{"formula": "Fm-3m Ag(100) on I41/amd YPO4(100), fit 2", "xc": "r2SCAN+rVV10", "d_min (film–substrate) [Å]": 2.31, "interface dipole potential step ΔV [eV]": 0.0816}
{"formula": "P21 HfZrO4(001) [ferroelectric hafnia (100)] on P63mc MgTe(10-10)", "xc": "r2SCAN+rVV10 with HSE06 band edges", "valence band lineup (HfZrO4 measured from MgTe) [eV]": -3.04, "conduction band lineup (HfZrO4 measured from MgTe) [eV]": -0.434}
{"formula": "InSe(0001) (P-6m2) covered by tetragonal TlInTe2(110)", "xc": "r2SCAN+rVV10 with HSE06 band edges", "valence band lineup (TlInTe2 measured from InSe) [eV]": 1.12, "conduction band lineup (TlInTe2 measured from InSe) [eV]": 0.930}
{"formula": "half-Heusler YPtSb(100) grown on cubic LiI(100)", "xc": "r2SCAN+rVV10", "interface separation energy [J m-2]": 0.457, "d_min (film–substrate) [Å]": 2.66, "interface dipole potential step ΔV [eV]": 0.879}
{"formula": "Al2O3 with a HfTi metal gate", "xc": "r2SCAN", "remark": "a learned potential made the glass; this method failed a lab check: effective work function on HfO₂", "effective workfunction Φ_eff [eV]": 3.79}
{"formula": "tetragonal AlInP2(100) [zincblende (110)] grown on trigonal SrMg2As2(0001)", "xc": "r2SCAN+rVV10", "interface separation energy [J m-2]": 0.906, "d_min (film–substrate) [Å]": 2.47, "interface dipole potential step ΔV [eV]": 1.24}
{"formula": "P63/mmc Ti2AlN(0001) on Cmce KO(110), fit 2", "xc": "r2SCAN+rVV10", "d_min (film–substrate) [Å]": 1.87, "interface dipole potential step ΔV [eV]": 2.79}
{"formula": "hexagonal SrPd5(0001) grown on rhombohedral LaAlO3(0001)", "xc": "r2SCAN+rVV10", "d_min (film–substrate) [Å]": 2.06, "interface dipole potential step ΔV [eV]": 1.11}
{"formula": "NaCa2IO6", "sg": "P21/c", "xc": "r2SCAN", "electronic part of the relative permittivity at the r²SCAN level": 3.18}
{"formula": "GaN/Ga0.625Al0.375N interface grown on Ga0.625Al0.375N(10−10)", "xc": "HSE06+SOC", "remark": "this method failed a lab check: barrier for holes", "valence band lineup (GaN measured from Ga0.625Al0.375N) [eV]": 0.324}
{"formula": "palmierite-type Ba3Nb2O8", "xc": "r2SCAN", "elastic shear modulus [GPa]": 28, "Young's modulus [GPa]": 73}
{"formula": "tetragonal AgGaS2(110) covered by GaSe(0001) (P6_3/mmc)", "xc": "r2SCAN+rVV10 with HSE06 band edges", "valence band lineup (GaSe measured from AgGaS2) [eV]": 1.04, "conduction band lineup (GaSe measured from AgGaS2) [eV]": 0.562}